DFT results

ordered Cr3Al0.5Ga0.5N (space group Fm-3m)
functional: optB88-vdW
DOS within ~0.2 eV of E_F: 1.063 states/eV per atom

ZnCuPtTa (space group F-43m)
functional: HSE06
DOS within ~0.2 eV of E_F: 0.151 states/eV per atom
average electron speed at the Fermi level: 3.189 10⁵ m/s
Hill-averaged shear modulus G_H: 43.50 GPa
polycrystalline Young's modulus (Hill): 121.7 GPa
elastic stiffness c11: 213.2 GPa
elastic stiffness c12: 193.2 GPa

Al3Cu2Ti (space group Pm)
functional: optPBE-vdW
DOS within ~0.2 eV of E_F: 0.408 states/eV per atom

RhPdCuAl (space group F-43m), +3% biaxial strain in the (111) plane
functional: r2SCAN
DOS within ~0.2 eV of E_F: 0.257 states/eV per atom
average electron speed at the Fermi level: 6.724 10⁵ m/s
E_strain: 26.04 meV atom⁻¹
average in-plane stress (tensile positive): 9.958 GPa

MgYZn2Pb (space group I-4m2)
functional: r2SCAN
DOS within ~0.2 eV of E_F: 0.225 states/eV per atom

InBPSb (space group R3m)
functional: SG4
DOS within ~0.2 eV of E_F: 0.252 states/eV per atom

Rh2Ta (space group Cmmm)
functional: LDA
DOS within ~0.2 eV of E_F: 0.508 states/eV per atom

Ru2Al3 (space group P-3m1), on the lattice of Al3Ni2
functional: HSE06
DOS within ~0.2 eV of E_F: 0.185 states/eV per atom

ordered Mg0.5Hg0.5S (space group Pmmn), on the lattice of MgCdS2
functional: MS-B86bl
DOS within ~0.2 eV of E_F: 0.073 states/eV per atom

SrAuZn3 (space group I4mm)
functional: vdW-DF2
DOS within ~0.2 eV of E_F: 0.545 states/eV per atom

AlCu4Zr (space group F-43m)
functional: HSE06
DOS within ~0.2 eV of E_F: 0.438 states/eV per atom

hcp Ir (space group P63/mmc), +3.6% biaxial strain in the (11-20) plane, other dimensions held
functional: HSE06
DOS within ~0.2 eV of E_F: 1.047 states/eV per atom
average electron speed at the Fermi level: 6.139 10⁵ m/s
E_strain: 95.41 meV atom⁻¹
average in-plane stress (tensile positive): 27.44 GPa